{"compound": "TaLi₅O₅", "space_group": "#12", "system": "self-localized hole", "method": "r²SCAN", "trapping energy [eV]": 0.81, "Et − Ev [eV]": 2.28, "energy cost of the lattice distortion [eV]": 1.47, "hopping barrier [eV]": 0.27}
{"compound": "GeSi2O6", "space_group": "C2/c", "system": "interstitial O, in the growth that favours it most", "method": "r2SCAN with HSE06 band edges", "formation energy for EF in the middle of the band gap [eV]": 3.02}
{"compound": "TbMn4Al8", "space_group": "I4/mmm", "system": "(101) surface, ending in Al over Al and Mn2Al2", "method": "r²SCAN", "WF [eV]": 4.42}
{"compound": "Y4As2TeSe", "space_group": "P2/m", "system": "(10-1) surface, ending in Y over AsSe and, on the other side, ending in Y2AsTe over Y", "method": "r2SCAN+rVV10", "mean surface excess energy per unit area [J/m^2]": 0.79, "mean tensile surface stress τ (in-plane average) [N/m]": 1.5}
{"compound": "ZnSrBaAs₂", "space_group": "#36", "method": "r2SCAN+rVV10", "dNN(Zn–As) [Å]": 2.58, "dNN(Sr–As) [Å]": 3.02, "dNN(Ba–As) [Å]": 3.21}
{"compound": "Li₃SbO₄", "space_group": "#13", "system": "O interstitial", "method": "HSE06", "E(1+/0) - E_VBM [eV]": 1.97, "E_CBM - E(1+/0) [eV]": 3.17, "E(0/2-) - E_VBM [eV]": 4.11, "E_CBM - E(0/2-) [eV]": 1.03}
{"compound": "orthorhombic PdS₂", "space_group": "#61", "system": "interstitial H", "method": "HSE06", "E(1+/1-) - E_VBM [eV]": 0.43, "E_CBM - E(1+/1-) [eV]": 0.43}
{"compound": "YPt2", "space_group": "Fd-3m", "system": "(100) surface, ending in half a plane of Y over 2 Pt", "method": "r²SCAN", "mean of the two principal surface stresses (tension positive) [N/m]": 1.2}
{"compound": "(11̄0) C₁₂H₂₄Br₂FeN₂₄O₆ surface", "space_group": "#2", "system": "O (out of NO₂) termination above H (out of 3 H), H, H (out of 3 H), Br (out of BrO), O (out of BrO), 2 H (out of 3 H), 2 H (out of 3 H), H, NO (out of NO₂) and C₂N", "method": "r2SCAN+rVV10", "surface formation energy [J/m^2]": 0.25}
{"compound": "MgZn₂As₂O₈", "space_group": "#14", "system": "Dy substitutional on Zn, at the chemical potential limit most favorable to the defect", "method": "r2SCAN with HSE06 band edges", "formation energy for EF in the middle of the band gap [eV]": 1.15}
{"compound": "HfGe₂O₆", "space_group": "#15", "method": "r²SCAN", "calculated smallest direct gap including spin–orbit coupling (SOC) [eV]": 4.78}
{"compound": "2H-WSe₂", "system": "Zn substitutional on W", "method": "DD-RSH-CAM", "remark": "further charges may be stable", "E(1+/0) - E_VBM [eV]": 0.01, "E_CBM - E(1+/0) [eV]": 1.51, "E(0/1-) - E_VBM [eV]": 0.38, "E_CBM - E(0/1-) [eV]": 1.14, "E(1-/2-) - E_VBM [eV]": 1.20, "E_CBM - E(1-/2-) [eV]": 0.32}
{"compound": "Ba₈Al₁₀O₄₁B₁₂", "space_group": "#2", "system": "Al-on-B antisite defect, Wyckoff 2i, x = 0.4, y = 0.72, z = 0.65, growth conditions giving the defect its lowest formation energy", "method": "r2SCAN with HSE06 band edges", "remark": "further charges may be stable", "formation energy for EF in the middle of the band gap [eV]": 0.91}
{"compound": "monoclinic HfO₂", "space_group": "#14", "system": "defect pair of an In substitutional on Hf and a Sn substitutional on Hf", "method": "HSE06", "Eb (EF at midgap, positive = bound) [eV]": 0.06, "Eb (EF at the CBM, positive = bound) [eV]": -0.22, "Eb (neutral defects, positive = bound) [eV]": 0.04}
{"compound": "LaBa₂SbO₆", "space_group": "#148", "system": "Sb-on-La antisite defect", "method": "HSE06", "E(2+/0) - E_VBM [eV]": 2.91, "E_CBM - E(2+/0) [eV]": 2.94, "E(0/2-) - E_VBM [eV]": 4.24, "E_CBM - E(0/2-) [eV]": 1.61, "E(2-/4-) - E_VBM [eV]": 4.32, "E_CBM - E(2-/4-) [eV]": 1.54}
{"compound": "Au₂SrO₄", "space_group": "#88", "system": "N substitutional on O", "method": "r2SCAN with HSE06 band edges", "photoluminescence linewidth at 300 K for recombination of a valence-band hole with the defect in charge state -1 [eV]": 0.33}